Computed values

full-Heusler Co₂GaMn, manganese-site antimony, substituted fraction x = 1/8
functional: PBEsol+DMFT
largest lasting moment of a d shell in the paramagnet: 3.403 μB
largest instantaneous moment of a d shell: 3.590 μB

monoclinic BaGaMnPt in No. 8
functional: PBEsol+DMFT
largest lasting moment of a d shell in the paramagnet: 3.618 μB
largest instantaneous moment of a d shell: 3.732 μB

orthorhombic AgCoNbRu in No. 47, cobalt-site gold, substituted fraction x = 1/8
functional: PBEsol+DMFT
largest lasting moment of a d shell in the paramagnet: 0.781 μB
largest instantaneous moment of a d shell: 1.738 μB

BN in F-43m, Co substituting for B, 12.5% Co
functional: PBEsol+DMFT
largest lasting moment of a d shell in the paramagnet: 1.467 μB
largest instantaneous moment of a d shell: 1.983 μB

orthorhombic Ba₂Cu₄O₈Y in No. 65
functional: PBEsol+DMFT
largest lasting moment of a d shell in the paramagnet: 0.486 μB
largest instantaneous moment of a d shell: 0.904 μB

A15 GaNb₃
functional: PBEsol+DMFT
largest lasting moment of a d shell in the paramagnet: 0.197 μB
largest instantaneous moment of a d shell: 1.736 μB
mass enhancement of the quasiparticles: 1.135

(1 1 0) cubic Co₂GaV surface in No. 225, t_film = 8.0 Å
functional: PBEsol+DMFT
largest lasting moment of a d shell in the paramagnet: 0.428 μB
largest instantaneous moment of a d shell: 1.959 μB
mass enhancement of the quasiparticles: 1.548

lithium niobate-type MgO₃Ti, magnesium-site iron, substituted fraction x = 1/8
functional: PBEsol+DMFT
largest lasting moment of a d shell in the paramagnet: 3.822 μB
largest instantaneous moment of a d shell: 3.856 μB